{"formula": "Nb2Ag", "sg": "Fmmm", "xc": "r2SCAN", "crystal density [g/cm3]": 9.234, "mean nearest-neighbour distance [Å]": 2.776, "lattice parameter a [Å]": 3.448, "lattice parameter b [Å]": 4.352, "unit-cell parameter c [Å]": 14.08, "average Nb-site bond length (14 nearest neighbors) [Å]": 3.025}
{"formula": "La4GePTe2", "sg": "Cmmm", "xc": "r2SCAN", "crystal density [g/cm3]": 5.955, "mean nearest-neighbour distance [Å]": 3.157}
{"formula": "Ca2AgPd3Al4", "sg": "P-4m2", "xc": "r2SCAN", "crystal density [g/cm3]": 5.284, "mean nearest-neighbour distance [Å]": 2.666, "lattice parameter a [Å]": 4.351, "unit-cell parameter c [Å]": 10.21, "average Ca-site bond length (18 nearest neighbors) [Å]": 3.394}
{"formula": "Cr2TiTaN4", "sg": "Cm", "xc": "PBEsol", "crystal density [g/cm3]": 8.760, "mean nearest-neighbour distance [Å]": 2.052, "lattice parameter a [Å]": 19.33, "lattice parameter b [Å]": 2.985, "unit-cell parameter c [Å]": 5.133, "β angle of the conventional unit cell [deg]": 95.36}
{"formula": "Fe6CGe2", "sg": "P-62m", "xc": "PBEsol", "crystal density [g/cm3]": 8.462, "mean nearest-neighbour distance [Å]": 2.232, "lattice parameter a [Å]": 6.218, "unit-cell parameter c [Å]": 2.886, "average C-site bond length (9 nearest neighbors) [Å]": 2.148}
{"formula": "Cu2CdSiO4", "sg": "Ama2", "xc": "r2SCAN", "crystal density [g/cm3]": 5.729, "mean nearest-neighbour distance [Å]": 1.813, "lattice parameter a [Å]": 5.719, "lattice parameter b [Å]": 5.792, "unit-cell parameter c [Å]": 11.61, "average O-site bond length (first coordination sphere) [Å]": 1.981}
{"formula": "BePbSn2As4", "sg": "I-4", "xc": "r2SCAN", "crystal density [g/cm3]": 5.696, "mean nearest-neighbour distance [Å]": 2.463, "lattice parameter a [Å]": 6.045, "unit-cell parameter c [Å]": 12.02, "average Pb-site bond length (4 nearest neighbors) [Å]": 2.859}
{"formula": "Lu5N3O3", "sg": "Pmm2", "xc": "r2SCAN", "crystal density [g/cm3]": 7.889, "mean nearest-neighbour distance [Å]": 2.121, "lattice parameter a [Å]": 3.655, "lattice parameter b [Å]": 10.89, "unit-cell parameter c [Å]": 5.105, "average Lu-site bond length (4 nearest neighbors) [Å]": 2.175}